According to HSE06, CsAuBr₃ (C2/m) has a calculated least direct gap of 1.78 eV. In experiments on CsAuBr3 (I4/mmm), the band gap is 1.6 eV.
At the r²SCAN+U level, CsFe₂O₄ (P6₃22) shows a calculated least direct gap of 0.46 eV.
According to r²SCAN+rVV10, Nb₄S₅ (R3m) has a bulk modulus of 91 GPa.
According to r2SCAN, ScZr₃N₅ (R3) (without spin polarization) has a volume of 11.5 Å³/atom.
At the r2SCAN level, PrZn₃WN₅ (P1) shows a density of 7.19 g/cm³ and an energy above competing phases of 65 meV/atom.
At the r2SCAN level, RaAg2Au4 (C2/m) shows a volume of 23.0 Å³/atom.
At the r2SCAN level, AlRuO3 (C2/c) shows a density of 6.04 g/cm³, an energy above competing phases of 104 meV/atom, a cohesive energy of 5.77 eV/atom and a states at Fermi level of 0.20 per eV per atom.
At the r2SCAN level, In₄WO₅ (P1̄) shows a formation energy of -1.50 eV/atom.
According to r²SCAN+rVV10, SiAs₂Se₅ (P1̄) has a formation energy of -0.26 eV/atom.
According to r²SCAN+rVV10, InC (P3̄m1) has a formation energy of 0.23 eV/atom.
According to r²SCAN+rVV10, Mn₂Zn₃Sb₄ (Pm) has a formation energy of -0.07 eV/atom.
At the r2SCAN level, Pd₂HfO₅ (Pm) shows a magnetic moment of 0.00 μB/atom.